Compound; Symmetry; Case; Theory; Result
Ta-Rh-In compound Ta₄RhIn; I422; -; DFT-LDA; density of states within about 0.2 eV of the Fermi level 0.940 states/eV per atom
calcium gold gallium germanide Ca₂Au₄GaGe₃; P-4m2; +1% uniaxial strain along [001]; DFT-LDA; density of states within about 0.2 eV of the Fermi level 0.410 states/eV per atom
Ti-W-Mn compound TiW₂Mn; P4/nmm; +2.4% biaxial strain in the (001) plane; LAK; "density of states within about 0.2 eV of the Fermi level 0.528 states/eV per atom; energy relative to the unstrained cell 23.77 meV/atom; mean in-plane stress, positive in tension 10.24 GPa"
Ta-Ru-Zn compound Ta₃Ru₄Zn; R-3m; -; GGA-PBEsol; "density of states within about 0.2 eV of the Fermi level 0.535 states/eV per atom; shear modulus (Hill average) 103.8 GPa; Young's modulus (Hill average) 275.1 GPa; elastic constant C11 408.4 GPa; elastic constant C12 188.7 GPa; elastic constant C13 187.9 GPa"